HSE06 run on F12 Pb1 Pd2 Sn1 in R-3m, No. 166 finished: calculated band gap = 2.92 eV